Q: What does PBEsol give for ZnCd3Se2Te2 [Cmm2]?
A: The transverse sound velocity v_t of the polycrystalline aggregate is 1.702 km s⁻¹ and the Debye temperature (elastic) is 184.4 K.

Q: What does PET-OMat-S (machine-learned potential) give for Pb3STeSe [C2/m, no. 12]?
A: The transverse sound velocity v_t of the polycrystalline aggregate is 1.715 km s⁻¹ and the Debye temperature (elastic) is 181.6 K.

Task: estimate the MACE-MPA-0 (machine-learned potential) result for Ba2SnGeO6 [P2_1, no. 4].
Answer: transverse sound velocity v_t of the polycrystalline aggregate 2.163 km s⁻¹ and Debye temperature (elastic) 272.4 K

Task: estimate the PET-MAD-S 1.6 (machine-learned potential) result for SnSi4Ge2C [Pm, no. 6].
Answer: transverse sound velocity v_t of the polycrystalline aggregate 3.539 km s⁻¹ and Debye temperature (elastic) 434.1 K

Q: What does PBEsol give for CsCuClI [Cmcm, no. 63]?
A: The transverse sound velocity v_t of the polycrystalline aggregate is 1.334 km s⁻¹ and the Debye temperature (elastic) is 140.2 K.

Task: estimate the MACE-MPA-0 (machine-learned potential) result for Mg3La3Sc3Cd2In [Imm2].
Answer: transverse sound velocity v_t of the polycrystalline aggregate 2.066 km s⁻¹ and Debye temperature (elastic) 230.1 K

Task: estimate the PBEsol result for ScGe2SbSe5 [Cm, no. 8].
Answer: transverse sound velocity v_t of the polycrystalline aggregate 2.139 km s⁻¹ and Debye temperature (elastic) 245.3 K

Task: estimate the PBEsol result for MgZn3S2Te2 [Amm2].
Answer: transverse sound velocity v_t of the polycrystalline aggregate 2.232 km s⁻¹ and Debye temperature (elastic) 257.0 K